Calculated properties

## Ge(100)-(2×1), with one F on each dimer atom, etch step (*Ge)2(*GeF)GeF + Br2(g) → (*Ge)2GeBrF + *GeBrF (Br2 breaking the Ge-Ge dimer bond), 1.28 nm² cell
r2SCAN+rVV10 results
remark: a state is metallic, and so sensitive to the k-mesh; its electronic state is in doubt; its k-points omit Γ, so the gap may be too wide
calculated band gap of the thin slab at the transition state, including surface states: 0.00 eV

## diamond(110) with H covering the rest of the surface, reaction PH2* → PH* + H* (decomposition of an adsorbed fragment; the group's H moves to a surface C atom that is bonded to its site) at two bonded surface atoms (C-PH2 and bare C), A_cell = 1.07 nm²
HSE06-D3(BJ)//r2SCAN+rVV10 results
remark: its k-points omit Γ, so the gap may be too wide
calculated thin-slab Eg including surface states prior to reaction: 2.99 eV
E_HOMO − E_vac of the slab before the reaction step: -4.33 eV
lowest unoccupied eigenvalue of the slab prior to the step (E_vac = 0): -1.34 eV
calculated thin-slab band gap including surface states at the transition state: 2.16 eV
calculated E_LUMO − E_HOMO of the thin slab with the products on the surface (surface states counted): 2.24 eV